Calculations on antipolar orthorhombic (Pbca) HfO2 with Sm on 12.5% of the cation sites and compensating vacancies on 3.12% of the O sites (stress-free, one quasi-random Hf28Sm4O62 cell) with HSE06 on r2SCAN+rVV10 geometries (remark: not checked against measurements; 4f levels left out) yield an offset of the highest occupied level from that of the polar Pca2_1 phase, aligned at the anions of -0.03 eV and a conduction band edge relative to that of the polar Pca21 phase, with levels aligned at the anions of 0.29 eV.

Calculations on P42/nmc tetragonal Hf0.5Zr0.5O2, Nd on 12.5% of cation sites, compensating O vacancies on 3.12% of O sites (stress-free, one quasi-random Hf14Zr14Nd4O62 cell) with HSE06 on r2SCAN+rVV10 geometries (remark: not checked against measurements; 4f levels left out) yield an offset of the highest occupied level from that of the polar Pca2_1 phase, aligned at the anions of 0.00 eV and a conduction band edge relative to that of the polar Pca21 phase, with levels aligned at the anions of 0.35 eV.

Calculations on non-polar orthorhombic HfO2 (space group Pbcn) with substitutional molybdenum at 12.5% of cation sites and charge-compensating vacancies at 6.25% of cation sites (stress-free, one quasi-random Hf26Mo4O64 cell) with HSE06 on r2SCAN+rVV10 geometries (remark: not checked against measurements) yield an offset of the highest occupied level from that of the polar Pca2_1 phase, aligned at the anions of -0.26 eV and a conduction band edge relative to that of the polar Pca21 phase, with levels aligned at the anions of -0.01 eV.

Calculations on antipolar o-HfO2 (Pbca) with 6.25% In cation substitution compensated by 1.56% vacancies on the O sublattice (stress-free, one quasi-random Hf30In2O63 cell) with HSE06 on r2SCAN+rVV10 geometries (remark: not checked against measurements) yield an offset of the highest occupied level from that of the polar Pca2_1 phase, aligned at the anions of -0.11 eV and a conduction band edge relative to that of the polar Pca21 phase, with levels aligned at the anions of 0.08 eV.

Calculations on monoclinic (P21/c) Hf0.5Zr0.5O2 with Ge on 3.12% of the cation sites and uncompensated vacancies on 3.12% of the O sites (stress-free, one quasi-random Zr16Hf15GeO62 cell) with HSE06 on r2SCAN+rVV10 geometries (remark: not checked against measurements) yield an offset of the highest occupied level from that of the polar Pca2_1 phase, aligned at the anions of -0.32 eV and a conduction band edge relative to that of the polar Pca21 phase, with levels aligned at the anions of -0.33 eV.

Calculations on Zr:HfO2, tetragonal P42/nmc, 75% cation-site substitution, dopants ordered into adjacent cation planes in turn perpendicular to the polar-phase b axis (stress-free, Zr24Hf8O64 cell) with HSE06 on r2SCAN+rVV10 geometries (remark: not checked against measurements) yield an offset of the highest occupied level from that of the polar Pca2_1 phase, aligned at the anions of -0.21 eV and a conduction band edge relative to that of the polar Pca21 phase, with levels aligned at the anions of -0.03 eV.

With HSE06 on r2SCAN+rVV10 geometries, we obtain for monoclinic (P21/c) Hf0.5Zr0.5O2 with Y on 3.12% and Sc on 3.12% of cation sites and compensating vacancies on 1.56% of O sites (stress-free, one quasi-random Hf15Zr15YScO63 cell) (remark: not checked against measurements) an offset of the highest occupied level from that of the polar Pca2_1 phase, aligned at the anions of -0.01 eV and a conduction band edge relative to that of the polar Pca21 phase, with levels aligned at the anions of 0.12 eV.

Calculations on carbon-doped o-HfO2 (Pbcn), dopant content 3.12% of cation sites (stress-free, one quasi-random Hf31CO64 cell) with HSE06 on r2SCAN+rVV10 geometries (remark: not checked against measurements) yield an offset of the highest occupied level from that of the polar Pca2_1 phase, aligned at the anions of -0.21 eV and a conduction band edge relative to that of the polar Pca21 phase, with levels aligned at the anions of 0.26 eV.

Calculations on tetragonal (P42/nmc) HfO2 with Fe on 18.8% of the cation sites and compensating vacancies on 4.69% of the O sites (stress-free, one quasi-random Hf26Fe6O61 cell) with HSE06 on r2SCAN+rVV10 geometries (remark: not checked against measurements; the tetragonal cell is distorted, and is tetragonal only on average) yield an offset of the highest occupied level from that of the polar Pca2_1 phase, aligned at the anions of 0.01 eV and a conduction band edge relative to that of the polar Pca21 phase, with levels aligned at the anions of 0.19 eV.

With HSE06 on r2SCAN+rVV10 geometries, we obtain for P42/nmc tetragonal HfO2, Ba on 6.25% of cation sites, compensating O vacancies on 3.12% of O sites (stress-free, one quasi-random Hf30Ba2O62 cell) (remark: not checked against measurements; the tetragonal cell is distorted, and is tetragonal only on average) an offset of the highest occupied level from that of the polar Pca2_1 phase, aligned at the anions of -0.10 eV and a conduction band edge relative to that of the polar Pca21 phase, with levels aligned at the anions of 0.35 eV.

Calculations on ZrO2 + 6.25 at.% Sn (cation basis), orthorhombic Pbca, antipolar (stress-free, one quasi-random Zr30Sn2O64 cell) with HSE06 on r2SCAN+rVV10 geometries (remark: not checked against measurements) yield an offset of the highest occupied level from that of the polar Pca2_1 phase, aligned at the anions of -0.12 eV and a conduction band edge relative to that of the polar Pca21 phase, with levels aligned at the anions of -0.13 eV.

With HSE06 on r2SCAN+rVV10 geometries, we obtain for the tetragonal P42/nmc phase of ZrO2 with La (12.5% of cation sites) and Ce (6.25% of cation sites), charge-balanced by vacancies on 3.12% of the O sublattice (stress-free, one quasi-random Zr26La4Ce2O62 cell) (remark: not checked against measurements; the polar phase is strongly distorted; the tetragonal cell is distorted, and is tetragonal only on average) an offset of the highest occupied level from that of the polar Pca2_1 phase, aligned at the anions of -0.06 eV and a conduction band edge relative to that of the polar Pca21 phase, with levels aligned at the anions of 0.16 eV.

Calculations on antipolar orthorhombic (Pbca) ZrO2 with La on 3.12% of the cation sites, Y on 3.12% of the cation sites and compensating vacancies on 1.56% of the O sites (stress-free, one quasi-random Zr30LaYO63 cell) with HSE06 on r2SCAN+rVV10 geometries (remark: not checked against measurements) yield an offset of the highest occupied level from that of the polar Pca2_1 phase, aligned at the anions of -0.09 eV and a conduction band edge relative to that of the polar Pca21 phase, with levels aligned at the anions of 0.10 eV.

With HSE06 on r2SCAN+rVV10 geometries, we obtain for centrosymmetric orthorhombic (Pbcn) HfO2 with La dopants on 6.25% and Ta dopants on 6.25% of the metal sites (stress-free, one quasi-random Hf28La2Ta2O64 cell) (remark: not checked against measurements) an offset of the highest occupied level from that of the polar Pca2_1 phase, aligned at the anions of -0.28 eV and a conduction band edge relative to that of the polar Pca21 phase, with levels aligned at the anions of 0.20 eV.

With HSE06 on r2SCAN+rVV10 geometries, we obtain for the antipolar Pbca phase of ZrO2 with Al and Nb substituted on 12.5% and 12.5% of the cation sites, respectively (stress-free, one quasi-random Zr24Al4Nb4O64 cell) (remark: not checked against measurements) an offset of the highest occupied level from that of the polar Pca2_1 phase, aligned at the anions of -0.01 eV and a conduction band edge relative to that of the polar Pca21 phase, with levels aligned at the anions of -0.26 eV.

With HSE06 on r2SCAN+rVV10 geometries, we obtain for monoclinic (P21/c) ZrO2 with Nb on 3.12% of the cation sites and N on 1.56% of the anion sites (stress-free, one quasi-random Zr31NbO63N cell) (remark: not checked against measurements) an offset of the highest occupied level from that of the polar Pca2_1 phase, aligned at the anions of -0.06 eV and a conduction band edge relative to that of the polar Pca21 phase, with levels aligned at the anions of -0.07 eV.

Calculations on tin-doped o-HfO2 (Pbcn), dopant content 12.5% of cation sites (stress-free, one quasi-random Hf28Sn4O64 cell) with HSE06 on r2SCAN+rVV10 geometries (remark: not checked against measurements) yield an offset of the highest occupied level from that of the polar Pca2_1 phase, aligned at the anions of -0.37 eV and a conduction band edge relative to that of the polar Pca21 phase, with levels aligned at the anions of 0.01 eV.

With HSE06 on r2SCAN+rVV10 geometries, we obtain for antipolar o-Hf0.5Zr0.5O2 (Pbca) with 6.25% Pb cation substitution compensated by 3.12% vacancies on the O sublattice (stress-free, one quasi-random Hf15Zr15Pb2O62 cell) (remark: not checked against measurements) an offset of the highest occupied level from that of the polar Pca2_1 phase, aligned at the anions of -0.03 eV and a conduction band edge relative to that of the polar Pca21 phase, with levels aligned at the anions of 0.10 eV.

Calculations on the tetragonal P42/nmc phase of HfO2 with Y (12.5% of cation sites) and Ce (6.25% of cation sites), charge-balanced by vacancies on 3.12% of the O sublattice (stress-free, one quasi-random Hf26Y4Ce2O62 cell) with HSE06 on r2SCAN+rVV10 geometries (remark: not checked against measurements; the polar phase is strongly distorted; the tetragonal cell is distorted, and is tetragonal only on average) yield an offset of the highest occupied level from that of the polar Pca2_1 phase, aligned at the anions of -0.03 eV and a conduction band edge relative to that of the polar Pca21 phase, with levels aligned at the anions of 0.07 eV.

Calculations on the antipolar Pbca phase of Hf0.5Zr0.5O2 with 3.12% of the cations replaced by La, another 3.12% by Al and 1.56% of the O atoms removed for charge compensation (stress-free, one quasi-random Hf15Zr15LaAlO63 cell) with HSE06 on r2SCAN+rVV10 geometries (remark: not checked against measurements) yield an offset of the highest occupied level from that of the polar Pca2_1 phase, aligned at the anions of -0.05 eV and a conduction band edge relative to that of the polar Pca21 phase, with levels aligned at the anions of 0.21 eV.

Calculations on the antipolar Pbca phase of ZrO2 with Ga and Ta substituted on 6.25% and 6.25% of the cation sites, respectively (stress-free, one quasi-random Zr28Ga2Ta2O64 cell) with HSE06 on r2SCAN+rVV10 geometries (remark: not checked against measurements) yield an offset of the highest occupied level from that of the polar Pca2_1 phase, aligned at the anions of -0.08 eV and a conduction band edge relative to that of the polar Pca21 phase, with levels aligned at the anions of -0.21 eV.

Calculations on m-HfO2 (P21/c) with Zr on 50% of cation sites, dopants filling adjacent cation planes in turn normal to the polar-phase b axis (stress-free, Hf16Zr16O64 cell) with HSE06 on r2SCAN+rVV10 geometries (remark: not checked against measurements) yield an offset of the highest occupied level from that of the polar Pca2_1 phase, aligned at the anions of 0.02 eV and a conduction band edge relative to that of the polar Pca21 phase, with levels aligned at the anions of -0.34 eV.

Calculations on P42/nmc tetragonal HfO2, Sc on 12.5% of cation sites, compensating O vacancies on 3.12% of O sites (stress-free, one quasi-random Hf28Sc4O62 cell) with HSE06 on r2SCAN+rVV10 geometries (remark: not checked against measurements; the tetragonal cell is distorted, and is tetragonal only on average) yield an offset of the highest occupied level from that of the polar Pca2_1 phase, aligned at the anions of -0.03 eV and a conduction band edge relative to that of the polar Pca21 phase, with levels aligned at the anions of 0.55 eV.

Calculations on monoclinic (P21/c) Hf0.5Zr0.5O2 with Sr on 3.12% of the cation sites and compensating vacancies on 1.56% of the O sites (stress-free, one quasi-random Zr16Hf15SrO63 cell) with HSE06 on r2SCAN+rVV10 geometries (remark: not checked against measurements) yield an offset of the highest occupied level from that of the polar Pca2_1 phase, aligned at the anions of 0.03 eV and a conduction band edge relative to that of the polar Pca21 phase, with levels aligned at the anions of 0.19 eV.

With HSE06 on r2SCAN+rVV10 geometries, we obtain for tetragonal (P42/nmc) Hf0.5Zr0.5O2 with In on 12.5% of the cation sites and Ta on 12.5% of the cation sites (stress-free, one quasi-random Hf12Zr12In4Ta4O64 cell) (remark: not checked against measurements) an offset of the highest occupied level from that of the polar Pca2_1 phase, aligned at the anions of -0.10 eV and a conduction band edge relative to that of the polar Pca21 phase, with levels aligned at the anions of 0.02 eV.

Calculations on 6.25 cat.% Y-doped tetragonal HfO2 (P42/nmc) with 1.56% compensating plus 3.12% uncompensated vacancies on the O sites (stress-free, one quasi-random Hf30Y2O61 cell) with HSE06 on r2SCAN+rVV10 geometries (remark: not checked against measurements; an electronic state is unsure) yield an offset of the highest occupied level from that of the polar Pca2_1 phase, aligned at the anions of 0.39 eV and a conduction band edge relative to that of the polar Pca21 phase, with levels aligned at the anions of 0.87 eV.

Calculations on Ce-doped monoclinic ZrO2 (P21/c, 12.5% of cation sites) with the dopants successively filling adjacent cation planes perpendicular to the a axis of the polar phase (stress-free, Zr28Ce4O64 cell) with HSE06 on r2SCAN+rVV10 geometries (remark: not checked against measurements) yield an offset of the highest occupied level from that of the polar Pca2_1 phase, aligned at the anions of -0.02 eV and a conduction band edge relative to that of the polar Pca21 phase, with levels aligned at the anions of 0.03 eV.

With HSE06 on r2SCAN+rVV10 geometries, we obtain for Sc-doped monoclinic ZrO2 (P21/c) with Sc on 18.8% of cation sites and charge-compensating vacancies on 4.69% of O sites (stress-free, one quasi-random Zr26Sc6O61 cell) (remark: not checked against measurements; a more distorted form of the stress-free polar phase is lower) an offset of the highest occupied level from that of the polar Pca2_1 phase, aligned at the anions of -0.07 eV and a conduction band edge relative to that of the polar Pca21 phase, with levels aligned at the anions of 0.21 eV.

Calculations on tetragonal (P42/nmc) ZrO2 with Nd on 12.5% of the cation sites and compensating vacancies on 3.12% of the O sites (stress-free, one quasi-random Zr28Nd4O62 cell) with HSE06 on r2SCAN+rVV10 geometries (remark: not checked against measurements; the polar phase is strongly distorted; 4f levels left out) yield an offset of the highest occupied level from that of the polar Pca2_1 phase, aligned at the anions of -0.10 eV and a conduction band edge relative to that of the polar Pca21 phase, with levels aligned at the anions of 0.18 eV.

With HSE06 on r2SCAN+rVV10 geometries, we obtain for P21/c monoclinic HfO2 with cation-site Al (6.25%) and anion-site F (3.12%) (stress-free, one quasi-random Hf30Al2O62F2 cell) (remark: not checked against measurements) an offset of the highest occupied level from that of the polar Pca2_1 phase, aligned at the anions of 0.12 eV and a conduction band edge relative to that of the polar Pca21 phase, with levels aligned at the anions of -0.33 eV.

With HSE06 on r2SCAN+rVV10 geometries, we obtain for (La, Ta) co-doped monoclinic ZrO2 (P21/c) with 6.25% La and 6.25% Ta on the cation sites (stress-free, one quasi-random Zr28La2Ta2O64 cell) (remark: not checked against measurements) an offset of the highest occupied level from that of the polar Pca2_1 phase, aligned at the anions of -0.02 eV and a conduction band edge relative to that of the polar Pca21 phase, with levels aligned at the anions of -0.15 eV.

Calculations on tetragonal (P42/nmc) ZrO2 co-doped with 12.5 at.% In and 12.5 at.% Nb (cation basis) (stress-free, one quasi-random Zr24In4Nb4O64 cell) with HSE06 on r2SCAN+rVV10 geometries (remark: not checked against measurements) yield an offset of the highest occupied level from that of the polar Pca2_1 phase, aligned at the anions of -0.13 eV and a conduction band edge relative to that of the polar Pca21 phase, with levels aligned at the anions of 0.08 eV.